When monoclinic ordered Hf0.5Zr0.5O2 (space group Pc) is calculated with DFT-PBEsol, the volume is 11.5 Å³ per atom.

We ran HISS on orthorhombic CdCa2O3 (space group Immm) and found that its calculated band gap is 2.78 eV.

We ran DFT (r2SCAN) on LaLuO3 (space group R-3) and found that its density is 7.752 g/cm³, its mean distance to the nearest neighbour is 2.236 Å, its lattice constant a is 5.886 Å, its lattice constant c is 15.50 Å and its mean distance from the Lu site to its 6 nearest neighbours is 2.246 Å.

When cubic SnNiLuLi (space group F-43m) (+2% (001) biaxial strain) is calculated with DFT (r2SCAN) (remark: without LO-TO splitting), the top optical phonon is 372 cm⁻¹.

When Zr2PdSb3 (space group P-4m2) (-1.5% biaxial strain in the (001) plane) is calculated with DFT (r2SCAN), the lattice constant a is 3.895 Å, the lattice constant c is 8.767 Å, the density is 8.165 g/cm³, the mean distance to the nearest neighbour is 2.886 Å, the shortest distance from Zr to its first shell of neighbours is 2.951 Å and the longest distance from Zr to its first shell of neighbours is 3.111 Å.

When cubic GaCoOsHf (space group F-43m) (keeping the HfFeCoGa lattice) is calculated with DFT (r2SCAN), the density of states within about 0.2 eV of the Fermi level is 0.162 states/eV per atom, the mean Fermi velocity is 2.323 10⁵ m/s and the largest spin moment on one atom is 0.000 μB.

We ran PET-OMAD-S (machine-learned potential) on monoclinic Rb4HCl2Br (space group P2/m) (uniaxial [100] strain of -0.5%) (remark: without LO-TO splitting) and found that its top optical phonon is 457 cm⁻¹.

We ran HISS on rhombohedral ErAgTe2 (space group R-3m) and found that its largest spin moment on one atom is 3.012 μB.

We ran optB88-vdW on triclinic LuBr2Cl (space group P1) (remark: without LO-TO splitting) and found that its top optical phonon is 250 cm⁻¹.

We ran PBEsol+SOC on Ti2CrMn2Fe (space group C2/m) (remark: doubtful) and found that its net moment is 0.45 μB per atom.

We ran DFT (r2SCAN) on cubic RuV3N (space group Pm-3m) and found that its density is 7.516 g/cm³, its mean distance to the nearest neighbour is 2.110 Å, its lattice constant a is 3.897 Å and its mean distance from the Ru site to its 12 nearest neighbours is 2.756 Å.

When K3AlP2 (space group Ibam) (+2.4% biaxial strain in the (001) plane) is calculated with r2SCAN+D4 (remark: without LO-TO splitting), the top optical phonon is 369 cm⁻¹.

When rhombohedral GaIn3Sc3N7 (space group R3m) (+1% (0001) biaxial strain) is calculated with DFT (r2SCAN), the lowest optical phonon at the zone centre (negative if imaginary) is 64.85 cm⁻¹, the mean electronic relative permittivity is 8.867 and the long-wavelength refractive index (mean over directions) is 2.978.

When tetragonal GaYO2S (space group P4mm) is calculated with DFT (LDA), the hole mass (harmonic mean over directions) is 0.690 m_e.

When tetragonal Zn2TiSi (space group P4/mmm) is calculated with hybrid DFT (HSE06), the lowest optical phonon at the zone centre (negative if imaginary) is 154.6 cm⁻¹.

When SrIrSn (space group P4/nmm) is calculated with HISS, the calculated band gap is 0.00 eV.